Calculated properties

formula  case  theory  remark  principal value of A(⁶⁹Ga) closest to zero [MHz]  intermediate-magnitude principal value of the ⁶⁹Ga hyperfine tensor [MHz]  largest-magnitude principal value of the ⁶⁹Ga hyperfine tensor [MHz]
monoclinic Ga₂O₃  Li substitutional on Ga paired with a Fe substitutional on Ga, charge -1, spin 2, on the Ga site with 4 O at a mean 1.84 Å and the Ga site with 6 O at a mean 2.00 Å, about C1 symmetry, nucleus: Ga with 6 O at 1.93 to 2.07 Å, 3.03 Å from the atom with the most spin  HSE  the isotropic part lacks core polarization  12.8  12.9  17.0
gallium nitride (GaN)  Mg substitutional on Ga paired with a Mg substitutional on Ga, charge -1, spin 1/2, about Cs symmetry, nucleus: Ga with 4 N at 1.93 to 1.95 Å, 1.93 Å from the atom with the most spin, mean of 2 alike  HSE  the isotropic part lacks core polarization  -94.1  -94.3  -99.4